First-principles data

Calculations on the Fe2TiGa(1 1 0) surface (No. 225) with DFT-r2SCAN yield a surface energy of 1.79 J/m2. Calculations on the K2AgVSe4(0 1 2) surface (No. 70) with r2SCAN+rVV10 yield a surface energy of 0.29 J/m2. With DFT-r2SCAN, we obtain for orthorhombic perovskite ScVO3 (remark: the magnetic order is undecided) a net moment of 0.00 μB/atom. Calculations on Mg3NpN4 (No. 13) with DFT-r2SCAN yield a shear modulus of 82 GPa and a Young's modulus of 208 GPa. With DFT-r2SCAN, we obtain for Pt2TiSi (Cmcm) a bulk modulus of 220 GPa. With r2SCAN+rVV10, we obtain for the VBr3(0001) surface (No. 148) a surface energy of 0.11 J/m2. With RPBE, we obtain for the MnNi2(1 1 6) surface (No. 141) an adsorption energy of C by RPBE of 2.33 eV. Calculations on Zr2O (No. 149) with r2SCAN+rVV10 yield a density of 6.91 g/cm³, an energy above competing phases of 29 meV/atom, a cohesive energy of 6.94 eV/atom and a states at Fermi level of 0.39 per eV per atom. With DFT-r2SCAN, we obtain for Co3Al2B2 (No. 65) a bulk modulus of 206 GPa. Calculations on Ge3Se4 (No. 12) with r2SCAN+rVV10 yield a density of 5.60 g/cm³, an energy above competing phases of 107 meV/atom, a cohesive energy of 3.45 eV/atom and a states at Fermi level of 0.32 per eV per atom. Calculations on the (010) surface of Mo6Fe3NiN2 (P21) with DFT-r2SCAN yield a surface energy of 2.91 J/m2. With DFT-r2SCAN, we obtain for CaMg4Zn (Pmma) a density of 2.34 g/cm³, an energy above competing phases of 12 meV/atom, a cohesive energy of 1.84 eV/atom and a states at Fermi level of 0.43 per eV per atom.